Relaxed structures from a DFT study of CH3OH adsorbed on Rh(111) precovered with 9.9 F per nm²

They can include metastable forms and reference structures, such as a clean host or a free molecule. Learned potentials proposed many of the starting structures, and made any amorphous part.

A slab (CF10H4ORh64), relaxed in rev-vdW-DF2 with the first 32 atoms held:
80
Lattice="10.7803 0 0 -5.3901 9.336 0 0 0 25" pbc="T T F"
Rh 0 1.556 6
Rh 2.695 1.556 6
Rh 5.39 1.556 6
Rh 8.085 1.556 6
Rh -1.347 3.89 6
Rh 1.347 3.89 6
Rh 4.043 3.89 6
Rh 6.738 3.89 6
Rh -2.695 6.224 6
Rh 0 6.224 6
Rh 2.695 6.224 6
Rh 5.39 6.224 6
Rh -4.043 8.558 6
Rh -1.348 8.558 6
Rh 1.348 8.558 6
Rh 4.043 8.558 6
Rh 1.347 0.778 8.2
Rh 4.043 0.778 8.2
Rh 6.738 0.778 8.2
Rh 9.433 0.778 8.2
Rh 0 3.112 8.2
Rh 2.695 3.112 8.2
Rh 5.39 3.112 8.2
Rh 8.085 3.112 8.2
Rh -1.347 5.446 8.2
Rh 1.347 5.446 8.2
Rh 4.043 5.446 8.2
Rh 6.738 5.446 8.2
Rh -2.695 7.78 8.2
Rh 0 7.78 8.2
Rh 2.695 7.78 8.2
Rh 5.39 7.78 8.2
Rh -2.687 4.673 10.346
Rh 4.032 7.002 10.349
Rh 6.733 7.006 10.348
Rh 2.682 0.008 10.393
Rh 8.093 0.015 10.4
Rh -1.327 2.328 10.353
Rh 1.352 2.33 10.401
Rh 4.036 2.345 10.412
Rh 6.727 2.351 10.386
Rh -0.012 4.657 10.42
Rh 2.666 4.66 10.366
Rh 5.384 4.683 10.368
Rh -1.355 6.991 10.398
Rh 1.338 6.986 10.401
Rh -0.002 9.335 10.421
Rh 5.389 9.31 10.424
Rh 0.005 1.535 12.52
Rh 2.715 1.578 12.547
Rh 5.404 1.576 12.547
Rh 8.095 1.583 12.521
Rh -1.345 3.867 12.526
Rh 4.022 3.896 12.531
Rh 6.716 3.898 12.497
Rh -2.683 6.183 12.523
Rh 2.67 6.182 12.512
Rh 5.38 6.229 12.469
Rh -1.314 8.564 12.534
Rh 1.33 8.57 12.535
Rh 1.314 3.889 12.609
Rh -0.014 6.222 12.559
Rh -3.998 8.586 12.562
Rh 3.98 8.595 12.578
F 3.732 5.232 14.147
F 6.997 5.279 14.124
F 5.355 7.778 14.064
F -2.552 8.151 14.144
F 8.481 2.881 14.151
F 2.522 8.401 14.208
F -0.008 1.426 14.488
F 2.76 1.636 14.46
F 5.596 1.62 14.451
F -0.082 6.382 14.473
O 0.916 3.737 14.656
H 0.646 2.771 14.802
H 1.754 5.325 15.68
C 1.651 4.244 15.801
H 2.624 3.744 15.876
H 1.031 4.026 16.683

A slab (CF10H4ORh64), relaxed in rev-vdW-DF2 with the first 32 atoms held:
80
Lattice="10.7803 0 0 -5.3901 9.336 0 0 0 25" pbc="T T F"
Rh 0 1.556 6
Rh 2.695 1.556 6
Rh 5.39 1.556 6
Rh 8.085 1.556 6
Rh -1.347 3.89 6
Rh 1.347 3.89 6
Rh 4.043 3.89 6
Rh 6.738 3.89 6
Rh -2.695 6.224 6
Rh 0 6.224 6
Rh 2.695 6.224 6
Rh 5.39 6.224 6
Rh -4.043 8.558 6
Rh -1.348 8.558 6
Rh 1.348 8.558 6
Rh 4.043 8.558 6
Rh 1.347 0.778 8.2
Rh 4.043 0.778 8.2
Rh 6.738 0.778 8.2
Rh 9.433 0.778 8.2
Rh 0 3.112 8.2
Rh 2.695 3.112 8.2
Rh 5.39 3.112 8.2
Rh 8.085 3.112 8.2
Rh -1.347 5.446 8.2
Rh 1.347 5.446 8.2
Rh 4.043 5.446 8.2
Rh 6.738 5.446 8.2
Rh -2.695 7.78 8.2
Rh 0 7.78 8.2
Rh 2.695 7.78 8.2
Rh 5.39 7.78 8.2
Rh 6.729 7.011 10.348
Rh 0.022 0.002 10.384
Rh 2.678 0.006 10.383
Rh 5.374 0.003 10.399
Rh 8.105 0.003 10.415
Rh -1.328 2.324 10.354
Rh 1.355 2.338 10.4
Rh 4.053 2.342 10.424
Rh 6.737 2.334 10.361
Rh -0.003 4.659 10.419
Rh 2.689 4.651 10.395
Rh 5.386 4.677 10.354
Rh 8.075 4.663 10.37
Rh -1.354 6.984 10.386
Rh 1.351 6.997 10.417
Rh 4.047 7 10.363
Rh -0.001 1.547 12.526
Rh 2.698 1.571 12.544
Rh 8.129 1.557 12.519
Rh -1.346 3.873 12.526
Rh 6.734 3.884 12.475
Rh -2.674 6.203 12.508
Rh -0.008 6.224 12.549
Rh 2.671 6.243 12.529
Rh 5.389 6.241 12.491
Rh -1.358 8.55 12.512
Rh 1.36 8.54 12.537
Rh 4.037 8.567 12.538
Rh 5.391 1.484 12.573
Rh 1.317 3.899 12.612
Rh 3.988 3.904 12.552
Rh -4.035 8.597 12.566
F 8.43 2.929 14.146
F 5.351 3.07 14.074
F 6.842 5.585 14.091
F -2.559 8.166 14.15
F 6.278 0.281 14.218
F 3.667 5.455 14.162
F 5.165 8.053 14.163
F -0.012 1.486 14.502
F 2.831 1.623 14.459
F -0.064 6.41 14.465
O 0.939 3.756 14.66
H 0.64 2.792 14.799
H 1.761 5.319 15.729
H 2.69 3.764 15.821
C 1.698 4.231 15.801
H 1.12 3.948 16.692

A slab (CF10H4ORh64), relaxed in rev-vdW-DF2 with the first 32 atoms held:
80
Lattice="10.7803 0 0 -5.3901 9.336 0 0 0 25" pbc="T T F"
Rh 0 1.556 6
Rh 2.695 1.556 6
Rh 5.39 1.556 6
Rh 8.085 1.556 6
Rh -1.347 3.89 6
Rh 1.347 3.89 6
Rh 4.043 3.89 6
Rh 6.738 3.89 6
Rh -2.695 6.224 6
Rh 0 6.224 6
Rh 2.695 6.224 6
Rh 5.39 6.224 6
Rh -4.043 8.558 6
Rh -1.348 8.558 6
Rh 1.348 8.558 6
Rh 4.043 8.558 6
Rh 1.347 0.778 8.2
Rh 4.043 0.778 8.2
Rh 6.738 0.778 8.2
Rh 9.433 0.778 8.2
Rh 0 3.112 8.2
Rh 2.695 3.112 8.2
Rh 5.39 3.112 8.2
Rh 8.085 3.112 8.2
Rh -1.347 5.446 8.2
Rh 1.347 5.446 8.2
Rh 4.043 5.446 8.2
Rh 6.738 5.446 8.2
Rh -2.695 7.78 8.2
Rh 0 7.78 8.2
Rh 2.695 7.78 8.2
Rh 5.39 7.78 8.2
Rh 6.731 2.348 10.345
Rh 4.028 7.014 10.336
Rh 5.38 0.006 10.425
Rh 8.084 0.025 10.396
Rh -1.342 2.34 10.353
Rh 1.345 2.334 10.397
Rh 4.044 2.345 10.415
Rh -0.009 4.657 10.417
Rh 2.687 4.673 10.413
Rh 5.389 4.698 10.379
Rh 8.073 4.679 10.412
Rh -1.338 6.989 10.355
Rh 1.354 7.009 10.415
Rh 6.722 6.998 10.358
Rh -2.719 9.334 10.385
Rh 5.371 9.329 10.385
Rh -0.003 1.535 12.521
Rh 2.69 1.541 12.544
Rh 8.109 1.589 12.516
Rh -1.356 3.885 12.537
Rh 4.008 3.877 12.517
Rh 6.732 3.938 12.508
Rh -2.672 6.219 12.541
Rh 0.001 6.198 12.543
Rh 2.666 6.212 12.523
Rh 5.424 6.242 12.54
Rh -1.367 8.526 12.519
Rh -4.051 8.576 12.494
Rh 4.031 8.597 12.519
Rh 5.365 1.524 12.565
Rh 1.324 3.873 12.608
Rh 1.302 8.573 12.563
F 5.551 3.176 14.097
F 3.917 5.376 14.104
F -2.319 7.546 14.145
F 5.663 7.697 14.123
F 2.771 7.914 14.102
F 6.032 0.395 14.217
F 8.473 2.928 14.164
F -0.006 1.424 14.495
F 2.85 1.479 14.463
F 0.121 6.355 14.453
O 0.998 3.696 14.663
H 0.695 2.739 14.811
H 1.948 5.242 15.646
H 2.805 3.645 15.735
C 1.837 4.161 15.753
H 1.295 3.931 16.681

A slab (CF10H4ORh64), relaxed in rev-vdW-DF2 with the first 32 atoms held:
80
Lattice="10.7803 0 0 -5.3901 9.336 0 0 0 25" pbc="T T F"
Rh 0 1.556 6
Rh 2.695 1.556 6
Rh 5.39 1.556 6
Rh 8.085 1.556 6
Rh -1.347 3.89 6
Rh 1.347 3.89 6
Rh 4.043 3.89 6
Rh 6.738 3.89 6
Rh -2.695 6.224 6
Rh 0 6.224 6
Rh 2.695 6.224 6
Rh 5.39 6.224 6
Rh -4.043 8.558 6
Rh -1.348 8.558 6
Rh 1.348 8.558 6
Rh 4.043 8.558 6
Rh 1.347 0.778 8.2
Rh 4.043 0.778 8.2
Rh 6.738 0.778 8.2
Rh 9.433 0.778 8.2
Rh 0 3.112 8.2
Rh 2.695 3.112 8.2
Rh 5.39 3.112 8.2
Rh 8.085 3.112 8.2
Rh -1.347 5.446 8.2
Rh 1.347 5.446 8.2
Rh 4.043 5.446 8.2
Rh 6.738 5.446 8.2
Rh -2.695 7.78 8.2
Rh 0 7.78 8.2
Rh 2.695 7.78 8.2
Rh 5.39 7.78 8.2
Rh 8.07 0.009 10.343
Rh 0.002 4.662 10.329
Rh 5.38 4.683 10.339
Rh -0.003 0.022 10.389
Rh 5.391 -0.001 10.415
Rh 1.347 2.313 10.372
Rh 4.055 2.336 10.4
Rh 9.417 2.337 10.413
Rh 6.752 2.357 10.402
Rh 2.696 4.673 10.434
Rh 8.067 4.662 10.363
Rh -1.379 7 10.391
Rh 1.329 7.004 10.421
Rh 4.034 7.032 10.381
Rh 6.712 7.01 10.388
Rh -2.703 9.325 10.399
Rh 2.707 1.541 12.536
Rh 5.356 1.537 12.505
Rh 8.088 1.59 12.545
Rh -1.336 3.909 12.51
Rh 1.359 3.854 12.522
Rh 4.014 3.885 12.525
Rh -2.717 6.237 12.496
Rh -0.022 6.186 12.511
Rh 5.366 6.26 12.504
Rh -4.051 8.542 12.549
Rh 4.042 8.567 12.499
Rh 0.049 1.562 12.558
Rh 6.779 3.915 12.57
Rh 2.638 6.22 12.569
Rh -1.366 8.525 12.597
Rh 1.299 8.5 12.567
F 9.434 0.59 14.11
F 6.721 0.808 14.079
F 5.295 3.122 14.086
F 4.169 5.648 14.125
F 0.544 2.91 14.18
F -0.782 5.242 14.178
F 7.21 5.322 14.177
F 1.972 7.382 14.239
F 2.856 1.552 14.518
F -4.182 8.449 14.467
O -1.256 8.787 14.658
H 3.542 0.27 14.816
H -0.569 7.103 15.634
H -2.372 7.255 15.579
C -1.419 7.787 15.699
H -1.403 8.325 16.656
